Computed values

PBE+D3(BJ) predicts that BiSb$_3$Se$_3$Te$_3$ (space group Cm, #8) has a ΔE$_{mix}$ vs. C2/m Sb$_4$Se$_3$Te$_3$ and C2/m Bi$_4$Se$_3$Te$_3$ of -0.907 meV/atom.